Calculated properties

With HSE06, we obtain for extra O atom at an interstitial site near the amorphous HfO2/amorphous InGa3Zn2O8 interface (interface 2, 1.0 Å into a-InGa3Zn2O8, bonds to 1 Hf + 1 In + 2 O (q = +2) and to 2 Hf + 1 In (q = -2)) (remark: one site in one model; a metastable level; the defect moves or rebonds away from this site; not converged with the cell's size; this method missed its lab check; includes rebonding) an ε_vert(-1→-2) − E_VBM(a-InGa3Zn2O8) of 3.49 eV, a relaxation energy after the vertical transition from charge -1 to -2 of 2.00 eV, an ε_vert(-2→-1) − E_VBM(a-InGa3Zn2O8) of 0.34 eV, a relaxation energy after the vertical transition from charge -2 to -1 of 1.15 eV and a mass-weighted atomic displacement on charge capture or emission, ΔQ (-1/-2) of 6.4 amu^½ Å.
With HSE06, we obtain for substitutional Zn on an Al site near the amorphous Al2O3/amorphous InGa3Zn2O8 interface (distance to interface 2 = 0.2 Å, in a-Al2O3, O coordination number 4) (remark: one site in one model; a metastable level; this method missed its lab check; includes rebonding) an ε_vert(0→-1) − E_VBM(a-InGa3Zn2O8) of 3.31 eV, a relaxation energy after the vertical transition from charge 0 to -1 of 1.92 eV and a mass-weighted atomic displacement on charge capture or emission, ΔQ (0/-1) of 4.7 amu^½ Å.